Relaxed structures from a DFT study of these cases:
- an O vacancy with added N near the interface of monoclinic HfO2(001) on amorphous SiO2
- an O vacancy near the interface of monoclinic HfO2(001) on amorphous SiO2

They can include metastable forms and reference structures, such as a clean host or a free molecule. Learned potentials proposed many of the starting structures, and made any amorphous part.

A periodic cell (Hf50NO177Si39, charge +3), relaxed in HSE06:
267
Lattice="11.4649 0 0 0.1224 11.5557 0 0 0 26.6217" pbc="T T T"
O 10.484 1.862 0.12
O 0.522 4.107 0.065
O 2.895 8.666 0.108
O 7.936 8.854 0.101
O 3.441 11.346 0.12
O 1.208 6.763 0.231
O 6.133 4.161 0.331
O 2.783 2.32 0.538
O 9.616 5.325 0.529
O 0.6 9.329 0.52
O 7.452 0.273 0.642
Hf 5.691 11.41 0.623
O 5.48 7.013 0.77
Hf 3.565 6.795 0.9
Hf 10.001 9.037 0.953
Hf 0.778 2.261 1.219
Hf 7.742 4.517 1.249
Hf 9.122 0.816 1.402
Hf 4.702 3.204 1.386
Hf 0.122 5.616 1.572
Hf 2.401 10.119 1.559
Hf 6.82 8.033 1.666
O 1.193 0.343 1.814
O 8.291 2.713 1.833
O 3.598 4.931 1.783
O 5.811 9.75 1.885
O 10.632 7.385 2.025
O 5.459 1.489 2.397
O 10.124 10.725 2.424
O 7.741 6.199 2.481
O 0.898 3.806 2.555
O 3.27 8.376 2.594
O 8.61 8.702 2.722
O 10.818 1.778 2.757
O 6.296 4.061 2.849
O 3.827 10.987 2.834
O 1.634 6.292 2.868
O 10.312 5.141 3.237
O 8.141 0.589 3.301
O 3.519 2.871 3.262
O 1.229 9.756 3.29
O 5.888 7.611 3.51
Hf 0.207 0.021 3.649
Hf 7.127 2.312 3.667
Hf 2.612 4.646 3.685
Hf 9.489 6.991 3.69
Hf 4.819 9.365 3.741
Hf 3.962 1.076 4.039
Hf 10.852 3.382 4.143
Hf 1.758 7.956 4.127
Hf 8.661 10.33 4.081
Hf 6.304 5.723 4.162
O 1.931 0.799 4.47
O 8.842 3.078 4.522
O 4.31 5.422 4.511
O 6.643 10.076 4.456
O 11.214 7.581 4.606
O 5.848 1.336 5.066
O 1.294 3.658 5.125
O 8.198 5.955 5.136
O 10.532 10.571 5.08
O 3.629 8.261 5.192
O 11.137 1.491 5.361
O 6.575 3.788 5.415
O 8.935 8.413 5.379
O 4.362 10.727 5.387
O 2.057 6.104 5.452
O 1.355 9.03 5.947
O 8.271 11.331 5.938
O 3.598 2.053 5.984
O 10.491 4.427 5.973
O 5.951 6.609 6.087
Hf 1.589 1.77 6.281
Hf 8.476 4.086 6.316
Hf 10.842 8.67 6.326
Hf 6.278 11.011 6.26
Hf 3.929 6.386 6.369
Hf 9.889 0.447 6.7
Hf 5.322 2.78 6.731
Hf 3.091 9.683 6.746
Hf 0.761 5.106 6.769
Hf 7.701 7.384 6.761
O 8.951 2.262 7.142
O 6.69 9.16 7.1
O 4.314 4.521 7.171
O 2.17 11.496 7.152
O 11.339 6.919 7.286
O 6.161 1.078 7.691
O 1.64 3.407 7.74
O 10.88 10.324 7.696
O 8.581 5.702 7.79
O 3.993 8.002 7.805
O 0.093 1.321 7.97
O 7.014 3.663 8.001
O 9.345 8.244 8.036
O 4.764 10.561 7.978
O 2.448 5.981 8.084
O 8.808 0.119 8.539
O 11.141 4.759 8.633
O 1.997 9.334 8.577
O 6.685 7.094 8.702
O 4.304 2.455 8.794
Hf 7.876 1.891 8.873
Hf 5.701 8.848 8.9
Hf 1.066 11.146 8.901
Hf 3.304 4.242 8.97
Hf 10.245 6.572 9.052
Hf 4.662 0.544 9.306
Hf 0.081 2.926 9.31
Hf 7.14 5.254 9.38
Hf 2.487 7.585 9.434
Hf 9.385 9.868 9.354
O 7.386 9.617 9.726
O 5.112 5.033 9.781
O 2.649 0.298 9.878
O 9.571 2.518 9.858
O 0.58 7.077 10.013
O 6.486 0.946 10.277
O 1.957 3.185 10.318
O 11.255 10.157 10.269
O 8.967 5.43 10.433
O 4.412 7.829 10.448
O 0.325 1.067 10.588
O 7.294 3.362 10.553
O 5.145 10.252 10.553
O 2.872 5.597 10.677
O 9.739 7.962 10.707
O 11.184 3.905 11.227
O 2.125 8.997 11.241
O 8.943 11.002 11.156
O 4.29 1.187 11.529
Hf 2.081 1.429 11.548
Hf 4.79 6.007 11.519
O 6.745 6.147 11.512
Hf 9.173 3.678 11.579
Hf 7.062 10.454 11.623
Hf 0.126 8.289 11.744
Hf 6.16 2.301 11.808
Hf 1.366 4.745 11.914
Hf 3.919 9.401 11.911
Hf 10.705 11.497 11.899
O 4.895 3.868 12.34
O 7.608 8.77 12.317
N 3.612 0.194 12.375
Hf 8.476 7.042 12.356
O 1.551 6.86 12.578
O 2.424 3.112 12.815
O 10.954 9.813 12.788
O 7.066 0.693 12.877
O 9.598 1.577 12.858
O 4.037 7.629 12.99
O 0.914 0.5 13.084
O 7.584 3.042 13.056
O 9.344 4.913 13.13
O 10.541 7.016 13.09
O 5.493 10.097 13.247
Si 3.736 3.77 13.495
O 3.349 5.359 13.514
O 0.478 4.8 13.648
O 3.923 0.572 13.658
Si 8.192 1.643 13.666
Si 2.746 6.885 13.652
Si 10.577 5.579 13.972
O 1.746 9.705 14.233
O 8.198 6.997 14.323
Si 5.058 11.047 14.479
Si 1.044 11.205 14.481
O 4.242 3.145 14.829
O 2.311 7.326 15.121
O 11.009 11.053 15.095
O 5.92 0.396 15.324
O 8.146 1.556 15.267
Si 1.534 8.686 15.542
O 8.934 9.261 15.482
O 4.167 10.252 15.539
O 1.887 0.261 15.63
O 10.434 5.424 15.559
Si 8.28 7.764 15.73
O 11.416 8.544 15.702
Si 10.381 9.791 15.953
Si 6.845 1.333 16.263
O 6.794 7.875 16.314
Si 4.618 3.41 16.404
O 6.085 2.737 16.549
Si 2.974 10.808 16.497
O 4.551 5.006 16.585
O 2.141 9.449 16.829
O 9.118 7.044 16.934
Si 10.291 5.942 17.096
O 3.489 2.679 17.265
O 4.594 7.562 17.521
O 10.341 10.242 17.474
O 7.179 0.622 17.646
O 0.214 6.625 17.571
O 3.416 0.068 17.737
Si 6.08 8.213 17.716
Si 4.191 6.015 17.826
O 6.257 9.799 17.889
O 10.003 4.781 18.215
O 2.635 5.922 18.154
Si 3.082 1.548 18.346
O 1.512 1.607 18.654
Si 7.018 10.964 18.717
Si 1.234 6.363 18.804
O 5.093 5.461 19.039
Si 10.09 10.516 19.045
O 6.674 7.543 19.068
O 8.482 10.567 19.293
O 10.714 0.336 19.413
O 4.045 1.738 19.609
Si 10.707 4.378 19.663
O 0.646 5.178 19.718
O 1.402 7.696 19.671
Si 0.366 1.434 19.8
O 11.018 2.816 19.849
Si 6.155 6.283 19.938
O 10.784 9.331 19.898
O 5.965 11.342 19.869
O 7.402 5.354 20.299
O 1.826 10.131 20.45
Si 0.762 8.903 20.508
Si 4.841 0.784 20.651
O 9.81 4.798 20.937
O 1.151 1.005 21.169
O 5.381 6.71 21.304
O 3.664 0.038 21.51
O 5.869 1.691 21.485
Si 8.342 4.967 21.553
Si 2.189 11.26 21.567
O 5.22 4.142 21.98
O 0.566 8.492 22.065
O 7.758 3.571 22.185
Si 6.26 2.965 22.37
Si 5.016 5.667 22.485
O 8.31 6.184 22.649
O 1.721 10.637 23.013
O 3.538 5.798 23.066
Si 0.767 9.356 23.41
O 5.993 5.887 23.756
O 6.05 2.43 23.895
Si 7.402 6.614 23.933
O 10.8 9.826 23.979
O 7.145 8.178 24.223
O 10.137 0.717 24.344
O 11.235 3.004 24.429
O 1.72 4.681 24.383
Si 3.236 5.171 24.531
O 8.295 10.428 24.499
O 3.513 1.438 24.604
O 1.361 8.436 24.605
O 10.721 5.522 24.77
Si 9.82 10.782 24.803
Si 4.802 2.426 24.891
O 4.158 3.893 24.933
Si 0.336 4.376 25.068
Si 11.086 1.637 25.218
O 8.139 6.033 25.267
Si 7.29 9.413 25.265
O 1.119 1.113 25.725
O 3.476 6.226 25.681
O 5.956 10.197 25.697
Si 9.667 6.221 25.763
Si 2.759 1.117 25.998
O 10.138 7.721 26.031
Si 1.398 8.241 26.195
O 5.199 1.831 26.376
O 9.97 10.786 26.432

A periodic cell (Hf50NO177Si39, charge +3), relaxed in HSE06:
267
Lattice="11.4649 0 0 0.1224 11.5557 0 0 0 26.6217" pbc="T T T"
O 10.492 1.857 0.117
O 0.525 4.107 0.064
O 2.902 8.667 0.105
O 7.944 8.854 0.099
O 3.451 11.346 0.122
O 1.217 6.763 0.232
O 6.141 4.164 0.321
O 2.789 2.323 0.53
O 9.621 5.328 0.524
O 0.607 9.329 0.522
O 7.462 0.276 0.633
Hf 5.701 11.413 0.624
O 5.491 7.021 0.761
Hf 3.578 6.799 0.897
Hf 10.009 9.039 0.953
Hf 0.785 2.262 1.216
Hf 7.749 4.52 1.243
Hf 9.129 0.818 1.401
Hf 4.71 3.209 1.38
Hf 0.13 5.617 1.572
Hf 2.411 10.118 1.562
Hf 6.829 8.037 1.667
O 1.205 0.344 1.812
O 8.3 2.716 1.829
O 3.607 4.937 1.777
O 5.826 9.758 1.889
O 10.639 7.386 2.023
O 5.467 1.491 2.39
O 10.132 10.727 2.421
O 7.748 6.202 2.476
O 0.906 3.808 2.551
O 3.281 8.376 2.594
O 8.619 8.705 2.724
O 10.827 1.779 2.754
O 6.301 4.063 2.837
O 3.835 10.983 2.84
O 1.639 6.294 2.872
O 3.522 2.873 3.243
O 10.319 5.144 3.233
O 8.146 0.591 3.297
O 1.237 9.756 3.288
O 5.896 7.617 3.505
Hf 0.217 0.022 3.646
Hf 7.135 2.317 3.662
Hf 2.623 4.65 3.682
Hf 9.501 6.996 3.691
Hf 4.833 9.371 3.75
Hf 3.97 1.083 4.03
Hf 10.863 3.386 4.138
Hf 1.772 7.96 4.13
Hf 8.669 10.335 4.084
Hf 6.314 5.726 4.155
O 1.939 0.793 4.468
O 8.854 3.076 4.517
O 4.318 5.432 4.503
O 6.654 10.079 4.467
O 11.227 7.588 4.606
O 5.856 1.342 5.059
O 1.303 3.665 5.119
O 8.209 5.963 5.128
O 10.544 10.576 5.079
O 3.642 8.274 5.194
O 11.153 1.497 5.359
O 6.587 3.8 5.396
O 8.949 8.422 5.383
O 4.378 10.735 5.404
O 2.069 6.113 5.458
O 3.599 2.078 5.938
O 8.284 11.342 5.938
O 10.501 4.438 5.963
O 1.373 9.04 5.953
O 5.962 6.623 6.074
Hf 1.602 1.772 6.276
Hf 8.485 4.092 6.303
Hf 10.859 8.676 6.329
Hf 6.29 11.023 6.276
Hf 3.944 6.397 6.365
Hf 9.907 0.451 6.699
Hf 5.319 2.784 6.711
Hf 0.767 5.107 6.764
Hf 7.707 7.397 6.758
Hf 3.11 9.693 6.76
O 8.983 2.273 7.14
O 6.699 9.172 7.11
O 4.327 4.543 7.158
O 2.192 11.507 7.162
O 11.354 6.924 7.286
O 6.189 1.097 7.685
O 1.646 3.412 7.732
O 10.898 10.328 7.697
O 8.594 5.716 7.773
O 4.005 8.007 7.809
O 0.107 1.322 7.972
O 7.034 3.672 7.974
O 9.358 8.249 8.045
O 4.782 10.575 8.024
O 2.457 5.979 8.098
O 8.825 0.121 8.534
O 4.268 2.447 8.649
O 11.152 4.758 8.628
O 2.006 9.33 8.588
O 6.681 7.102 8.687
Hf 7.895 1.898 8.858
Hf 5.707 8.87 8.912
Hf 1.084 11.151 8.908
Hf 3.305 4.236 8.953
Hf 10.266 6.574 9.05
Hf 4.683 0.614 9.344
Hf 0.091 2.923 9.32
Hf 7.168 5.261 9.347
Hf 2.494 7.583 9.436
Hf 9.402 9.878 9.353
O 7.391 9.635 9.729
O 5.132 4.977 9.767
O 2.691 0.23 9.899
O 9.588 2.495 9.874
O 0.588 7.096 10.015
O 6.543 0.935 10.267
O 1.965 3.179 10.312
O 11.272 10.157 10.266
O 8.991 5.421 10.399
O 4.438 7.807 10.442
O 7.304 3.382 10.52
O 0.39 1.064 10.586
O 2.89 5.576 10.711
O 9.748 7.962 10.726
O 5.142 10.269 10.662
O 11.19 3.905 11.228
O 8.969 10.999 11.16
O 4.297 1.588 11.298
O 2.158 8.948 11.275
Hf 2.213 1.42 11.51
Hf 4.838 5.96 11.483
O 6.784 6.169 11.457
Hf 9.168 3.686 11.568
Hf 7.083 10.475 11.616
Hf 6.123 2.33 11.752
Hf 0.136 8.278 11.762
Hf 10.742 11.52 11.885
Hf 1.382 4.699 11.954
Hf 3.957 9.253 11.954
Hf 8.486 7.059 12.345
O 7.604 8.786 12.322
O 4.942 4.01 12.453
O 1.539 6.823 12.609
N 3.479 11.474 12.706
O 2.47 3.075 12.82
O 10.999 9.838 12.789
O 6.994 0.71 12.872
O 9.579 1.539 12.866
O 7.596 3.053 13.038
O 4.047 7.476 13.019
O 0.946 0.493 13.097
O 9.306 4.959 13.1
O 10.543 7.037 13.114
O 5.493 9.987 13.333
Si 3.746 3.769 13.545
Si 8.157 1.643 13.64
O 0.413 4.756 13.644
O 3.853 0.38 13.728
O 3.173 5.261 13.738
Si 2.713 6.811 13.707
Si 10.546 5.581 13.967
O 8.191 7.018 14.318
O 1.722 9.676 14.266
Si 1.023 11.18 14.483
Si 5.12 10.826 14.629
O 4.271 3.028 14.822
O 11.003 11.057 15.129
O 8.104 1.524 15.246
O 2.284 7.326 15.156
O 5.898 0.318 15.363
O 8.895 9.287 15.494
O 1.922 0.222 15.61
O 10.398 5.428 15.557
Si 1.477 8.662 15.567
Si 8.264 7.775 15.725
O 11.357 8.532 15.703
O 4.142 10.125 15.651
Si 10.348 9.797 15.969
Si 6.846 1.285 16.276
O 6.769 7.886 16.297
Si 4.603 3.341 16.401
O 6.065 2.667 16.587
O 4.533 4.939 16.577
Si 2.923 10.758 16.552
O 9.098 7.058 16.936
O 2.048 9.432 16.873
Si 10.268 5.947 17.092
O 3.456 2.625 17.252
O 4.584 7.51 17.505
O 10.313 10.238 17.491
O 7.202 0.56 17.644
O 0.2 6.62 17.565
Si 6.062 8.178 17.713
O 3.377 0.026 17.775
Si 4.178 5.962 17.812
O 6.227 9.764 17.915
O 2.62 5.889 18.14
O 9.981 4.785 18.212
Si 3.051 1.522 18.359
O 1.48 1.582 18.658
Si 7.006 10.924 18.735
Si 1.225 6.346 18.794
O 5.081 5.416 19.028
O 6.668 7.495 19.049
Si 10.071 10.491 19.068
O 8.462 10.52 19.325
O 10.681 0.317 19.442
O 4.024 1.73 19.61
Si 10.69 4.37 19.655
O 0.634 5.161 19.706
O 1.405 7.678 19.664
Si 0.336 1.419 19.81
O 10.992 2.804 19.838
Si 6.142 6.242 19.927
O 10.781 9.303 19.901
O 5.949 11.337 19.867
O 7.39 5.318 20.293
O 1.817 10.12 20.446
Si 0.764 8.882 20.508
Si 4.827 0.78 20.654
O 9.804 4.793 20.934
O 1.134 0.994 21.173
O 5.369 6.689 21.286
O 3.65 0.032 21.509
O 5.859 1.687 21.479
Si 8.335 4.955 21.552
Si 2.176 11.249 21.567
O 5.222 4.135 21.985
O 0.574 8.471 22.064
O 7.76 3.557 22.188
Si 6.26 2.955 22.371
Si 5.013 5.662 22.484
O 8.302 6.18 22.635
O 1.714 10.626 23.011
O 3.535 5.794 23.064
Si 0.764 9.342 23.41
O 5.992 5.897 23.75
O 6.054 2.415 23.893
Si 7.404 6.618 23.927
O 10.794 9.813 23.967
O 7.152 8.182 24.218
O 10.151 0.709 24.337
O 11.236 3.001 24.429
O 1.726 4.671 24.384
Si 3.239 5.167 24.531
O 8.297 10.431 24.496
O 3.518 1.433 24.602
O 1.361 8.43 24.607
O 10.729 5.523 24.765
Si 9.825 10.777 24.798
Si 4.807 2.421 24.89
O 4.168 3.891 24.923
Si 0.339 4.373 25.067
Si 11.094 1.631 25.215
O 8.148 6.035 25.254
Si 7.296 9.415 25.264
O 1.127 1.108 25.72
O 3.482 6.223 25.679
O 5.961 10.196 25.697
Si 9.675 6.223 25.758
Si 2.766 1.114 25.997
O 10.147 7.723 26.028
Si 1.403 8.241 26.197
O 5.206 1.831 26.374
O 9.98 10.781 26.426

A periodic cell (Hf50NO177Si39, charge +2, net moment 1 μB), relaxed in HSE06:
267
Lattice="11.4649 0 0 0.1224 11.5557 0 0 0 26.6217" pbc="T T T"
O 10.494 1.855 0.127
O 0.523 4.105 0.073
O 2.897 8.667 0.11
O 7.943 8.85 0.107
O 3.452 11.345 0.124
O 1.21 6.761 0.235
O 6.15 4.165 0.326
O 2.787 2.322 0.533
O 9.62 5.327 0.528
O 0.603 9.328 0.528
O 7.463 0.277 0.636
Hf 5.7 11.416 0.646
O 5.481 7.026 0.77
Hf 3.569 6.8 0.921
Hf 10.007 9.037 0.968
Hf 0.786 2.259 1.23
Hf 7.753 4.517 1.257
Hf 9.129 0.815 1.414
Hf 4.716 3.21 1.39
Hf 0.131 5.616 1.585
Hf 2.411 10.117 1.57
Hf 6.827 8.031 1.681
O 1.205 0.342 1.815
O 8.306 2.714 1.836
O 3.611 4.934 1.78
O 5.836 9.758 1.898
O 10.639 7.383 2.028
O 5.469 1.484 2.387
O 10.132 10.722 2.425
O 7.748 6.198 2.482
O 0.908 3.806 2.558
O 3.284 8.376 2.596
O 8.62 8.701 2.732
O 10.829 1.775 2.762
O 6.302 4.056 2.843
O 3.841 10.981 2.835
O 1.651 6.293 2.869
O 3.528 2.873 3.242
O 10.322 5.143 3.239
O 8.146 0.588 3.301
O 1.241 9.755 3.292
O 5.896 7.615 3.511
Hf 0.219 0.022 3.66
Hf 7.141 2.318 3.68
Hf 2.627 4.648 3.696
Hf 9.502 6.996 3.708
Hf 4.837 9.372 3.761
Hf 3.973 1.082 4.036
Hf 1.775 7.959 4.143
Hf 8.67 10.333 4.099
Hf 10.867 3.385 4.153
Hf 6.317 5.723 4.171
O 1.941 0.793 4.464
O 8.858 3.071 4.524
O 4.321 5.429 4.506
O 6.656 10.075 4.474
O 11.23 7.586 4.608
O 5.859 1.343 5.057
O 1.307 3.666 5.12
O 8.214 5.964 5.133
O 10.547 10.578 5.081
O 3.645 8.277 5.194
O 11.159 1.497 5.367
O 6.598 3.803 5.4
O 8.955 8.422 5.39
O 4.382 10.74 5.401
O 2.074 6.112 5.461
O 3.6 2.081 5.923
O 8.286 11.341 5.941
O 10.505 4.434 5.967
O 1.374 9.034 5.955
O 5.965 6.623 6.076
Hf 1.606 1.769 6.289
Hf 8.489 4.087 6.323
Hf 10.862 8.671 6.347
Hf 6.291 11.018 6.294
Hf 3.944 6.394 6.383
Hf 9.911 0.448 6.715
Hf 5.317 2.783 6.718
Hf 0.774 5.102 6.782
Hf 7.709 7.396 6.775
Hf 3.113 9.692 6.77
O 8.988 2.271 7.149
O 6.708 9.172 7.115
O 4.337 4.548 7.158
O 2.191 11.505 7.152
O 11.357 6.917 7.288
O 6.198 1.096 7.681
O 1.65 3.401 7.728
O 10.899 10.322 7.696
O 8.595 5.708 7.776
O 4.005 8.006 7.806
O 0.11 1.315 7.982
O 7.039 3.665 7.984
O 4.788 10.574 8.013
O 2.463 5.968 8.105
O 9.364 8.241 8.051
O 8.824 0.115 8.535
O 4.26 2.445 8.597
O 11.159 4.749 8.63
O 2.009 9.331 8.582
O 6.684 7.096 8.687
Hf 7.898 1.893 8.878
Hf 5.705 8.872 8.93
Hf 1.097 11.156 8.924
Hf 3.31 4.23 8.973
Hf 10.27 6.564 9.066
Hf 4.677 0.63 9.347
Hf 0.111 2.915 9.344
Hf 7.169 5.258 9.364
Hf 9.402 9.874 9.37
Hf 2.501 7.59 9.457
O 7.401 9.617 9.738
O 5.137 4.96 9.781
O 2.7 0.24 9.873
O 9.597 2.477 9.886
O 0.589 7.084 10.017
O 6.54 0.931 10.27
O 1.966 3.199 10.31
O 11.275 10.17 10.264
O 8.995 5.412 10.399
O 4.451 7.794 10.424
O 7.31 3.37 10.53
O 0.427 1.061 10.605
O 5.156 10.252 10.633
O 2.897 5.585 10.72
O 9.76 7.956 10.726
O 4.288 1.702 11.205
O 11.184 3.907 11.23
O 2.16 8.909 11.247
O 8.967 11.006 11.163
Hf 4.838 5.98 11.489
O 6.79 6.174 11.452
Hf 2.26 1.363 11.578
Hf 9.168 3.662 11.587
Hf 7.076 10.473 11.631
Hf 6.101 2.33 11.759
Hf 0.149 8.28 11.766
Hf 1.388 4.688 11.948
Hf 10.744 11.54 11.886
Hf 3.959 9.299 11.974
O 7.637 8.786 12.325
Hf 8.493 7.056 12.35
O 4.948 4.035 12.48
O 1.532 6.817 12.616
N 3.402 11.316 12.62
O 9.561 1.591 12.841
O 2.476 3.085 12.818
O 10.991 9.843 12.771
O 7.007 0.722 12.864
O 4.041 7.484 13.016
O 0.86 0.56 13.134
O 7.569 3.078 13.058
O 9.31 4.958 13.102
O 10.544 7.038 13.127
O 5.533 10.018 13.299
O 3.905 0.448 13.591
Si 8.145 1.669 13.64
Si 3.744 3.781 13.556
O 0.414 4.744 13.643
Si 2.711 6.82 13.708
O 3.163 5.269 13.762
Si 10.553 5.575 13.964
O 8.182 7.007 14.325
O 1.67 9.7 14.275
Si 5.048 10.976 14.497
Si 0.995 11.213 14.491
O 4.257 3.047 14.843
O 10.967 11.057 15.132
O 8.102 1.54 15.246
O 2.276 7.349 15.152
O 5.861 0.386 15.328
O 8.889 9.27 15.517
O 1.871 0.255 15.631
O 10.403 5.418 15.557
Si 1.477 8.69 15.57
O 4.132 10.204 15.554
Si 8.254 7.759 15.732
O 11.36 8.538 15.751
Si 10.339 9.798 15.98
Si 6.821 1.303 16.253
O 6.764 7.856 16.316
Si 4.601 3.362 16.411
Si 2.94 10.792 16.498
O 6.065 2.695 16.604
O 4.534 4.962 16.59
O 9.088 7.034 16.943
O 2.091 9.452 16.861
Si 10.263 5.933 17.089
O 3.45 2.663 17.277
O 4.569 7.526 17.524
O 10.3 10.249 17.503
O 7.181 0.568 17.623
O 0.189 6.608 17.574
O 3.397 0.05 17.737
Si 6.051 8.185 17.716
Si 4.168 5.977 17.822
O 6.221 9.769 17.909
O 9.982 4.769 18.213
O 2.612 5.895 18.156
Si 3.049 1.524 18.345
O 1.477 1.569 18.656
Si 6.994 10.94 18.715
Si 1.213 6.349 18.801
O 5.064 5.433 19.047
O 6.652 7.514 19.066
Si 10.056 10.503 19.073
O 8.447 10.543 19.325
O 10.673 0.324 19.459
O 4.003 1.727 19.615
Si 10.686 4.368 19.658
O 0.625 5.167 19.721
O 1.382 7.684 19.669
Si 0.339 1.417 19.811
O 11.001 2.806 19.851
Si 6.13 6.259 19.938
O 10.76 9.315 19.917
O 5.941 11.347 19.859
O 7.377 5.331 20.299
Si 0.746 8.889 20.512
O 1.805 10.121 20.451
Si 4.817 0.78 20.648
O 9.79 4.788 20.934
O 1.137 0.996 21.178
O 5.365 6.699 21.305
O 3.649 0.024 21.512
O 5.843 1.692 21.479
Si 8.325 4.958 21.552
Si 2.174 11.248 21.57
O 5.209 4.14 21.994
O 0.564 8.475 22.07
O 7.746 3.561 22.186
Si 6.246 2.958 22.372
Si 5.008 5.667 22.498
O 8.297 6.182 22.639
O 1.713 10.625 23.015
O 3.533 5.803 23.082
Si 0.759 9.344 23.416
O 5.993 5.894 23.76
O 6.047 2.416 23.894
Si 7.404 6.619 23.934
O 10.791 9.819 23.971
O 7.147 8.183 24.228
O 10.145 0.711 24.348
O 11.236 3 24.439
O 1.726 4.67 24.393
Si 3.237 5.171 24.548
O 8.294 10.428 24.505
O 3.516 1.437 24.607
O 1.356 8.432 24.612
O 10.729 5.521 24.772
Si 9.821 10.777 24.809
Si 4.804 2.423 24.897
O 4.168 3.894 24.93
Si 0.339 4.371 25.078
Si 11.094 1.629 25.226
O 8.152 6.036 25.257
Si 7.292 9.415 25.279
O 1.127 1.102 25.721
O 3.476 6.224 25.696
O 5.959 10.198 25.71
Si 9.677 6.225 25.766
Si 2.765 1.113 26.004
O 10.146 7.725 26.031
Si 1.399 8.24 26.204
O 5.207 1.834 26.379
O 9.979 10.779 26.433
